First-principles data

Within the study of a defect (r2SCAN+rVV10, against HSE06's band edges), an interstitial oxygen atom (O$_{\mathrm{i}}$) in BiIn$_3$S$_4$ (Cc, monoclinic) is found to have an E$_f$(defect) at E$_F$ = (E$_V$ + E$_C$)/2 for the most favorable chemical potentials of 0.54 eV and a midgap interstitial formation energy E$_{form}$ relative to the elemental phase of -2.36 eV.
a BaGa$_2$SiSe$_6$(110) slab (P1, triclinic) was studied in r2SCAN meta-GGA, where its surface energy σ equals 0.4 J m⁻².
Cd$_2$AlSbSe$_2$ (P3m1, trigonal) was studied in r2SCAN+rVV10, where its mass per unit volume equals 5.15 g/cc, its ΔE vs. competing phases equals 7 meV/atom and its atomization energy per atom equals 3.01 eV atom⁻¹.
Within derived from r2SCAN, and from the RPA on the lowest face (on RPBE's orbitals, with r2SCAN's relaxation), β1-Ni$_3$Si is found to have a shear modulus times atomic spacing, normalized by the random-phase approximation (RPA) surface energy of 11.0.
Na4IrO4 (I4/m) was studied in r2SCAN meta-GGA, where its heat of formation equals -1.4 eV atom⁻¹.
FeSi-type PtGa was studied in r2SCAN meta-GGA, where its B$_0$ equals 192 GPa.
Mg$_{40}$CdZn$_7$N$_{32}$ (Imm2, orthorhombic) was studied in r2SCANh, where its heat of formation equals -0.7 eV atom⁻¹.
Tl3NdS3 (P21/m) was studied in r2SCAN+rVV10 (remark: 4f moments left out), where its magnetization M equals 0.0 μB per atom.
Within RPBE, Sc2HfN3 (I4/mmm) (remark: +1.01 eV on another face) is found to have a DFT (RPBE) adsorption energy for N* of 0.72 eV.
Cd$_2$Pb$_2$As$_3$N (C2, monoclinic) was studied in r2SCAN+rVV10, where its mean atomic volume equals 26 Å3/atom.
Within r2SCAN meta-GGA, ScVC2 (R-3m) is found to have a mass per unit volume of 4.77 g/cc, a ΔE vs. competing phases of 81 meV/atom, an atomization energy per atom of 6.55 eV atom⁻¹ and an electronic DOS g(E$_F$) of 0.18 per eV per atom.
A neutral vacancy on the oxygen sublattice (v$_{\mathrm{O}}$) in InVO$_4$ (Cmcm, orthorhombic) (μ_O at the O-rich limit) was studied in r2SCAN meta-GGA, where its defect formation energy equals 4.6 eV.
Experiment gives CuAlGeSe4 (tetragonal) a band gap of 2.34 eV. CuAlGeSe4 (I-4) was studied in HSE06 hybrid DFT, where its computed bandgap energy equals 2.2 eV.
MgAg$_3$In$_3$ (Ia-3d, cubic) was studied in r2SCAN meta-GGA, where its modulus of rigidity (G) equals 11 GPa and its E-modulus equals 32 GPa.
An interstitial silicon atom (Si$_{\mathrm{i}}$) in Ni$_3$B (Pnma, orthorhombic) was studied in r2SCAN meta-GGA (remark: with one B atom pushed out of its site, with the framework broken), where its binding energy (BE) of one additional Si atom equals -0.64 eV.
Within r2SCAN meta-GGA, TlGeS$_2$ (Pnma, orthorhombic) is found to have a mass per unit volume of 5.31 g/cc, a ΔE vs. competing phases of 0 meV/atom and an atomization energy per atom of 3.44 eV atom⁻¹.